Computed values

According to PBEsol on r2SCAN+rVV10 geometries, rutile TiO2 with 4 In for Ti and 2 O vacancies in 8 formula units (lowest arrangement found, stress-free, space group Imma, the ideal rutile cell's axes a ≤ b) (remark: this method missed its lab check; the rutile cell is probably only metastable) has an optical permittivity along a of 4.67, an optical permittivity along b of 4.67 and an optical permittivity along c of 5.35.
At the scalar-relativistic CCSD(T) level, a pair of neutral P and Ti atoms in vacuum (lowest electronic state found, relative to the separate atoms) (remark: not checked against measurements) shows an interaction energy (0.15 Å apart) of 11369.8 eV, an interaction energy (0.2 Å apart) of 6512.5 eV, an interaction energy (0.25 Å apart) of 4148.3 eV, an interaction energy (0.3 Å apart) of 2823.9 eV, an interaction energy (0.35 Å apart) of 1926.9 eV and an interaction energy (0.4 Å apart) of 1353.7 eV.